First-principles data

When AlCl3 adsorbed on fluorinated bixbyite In2O3(111) with 10.1 F per nm² (coverage 0.56 per nm², intact) is calculated with r2SCAN+rVV10 (remark: one of several forms of this termination; a bond of the surface opens), the shortest Cl-In bond length between adsorbate and surface is 2.67 Å, the shortest Al-F bond length between adsorbate and surface is 1.72 Å and the largest-magnitude change in Al-Cl bond length on adsorption (signed) is 0.116 Å.

We ran r2SCAN+rVV10 on SiH2Cl2 on clean In0.5Ga0.5As(110) (coverage 0.69 per nm², intact) (remark: the alloy is an ordered stand-in; at best metastable, as a reacted form is lower in r2SCAN+rVV10) and found that its shortest Cl-In bond length between adsorbate and surface is 2.98 Å, its largest-magnitude change in Si-Cl bond length on adsorption (signed) is 0.041 Å and its largest-magnitude change in Si-H bond length on adsorption (signed) is -0.006 Å.